DFT results

| Crystal | Space group | Functional | Colour CIELAB (L*) | Colour CIELAB (a*) | Colour CIELAB (b*) | Colour CIELAB (C*) |
|---|---|---|---|---|---|---|
| Mg2Rh5InB2 | P4/mbm, no. 127 | r²SCAN | 76 | -3 | 5 | 6 |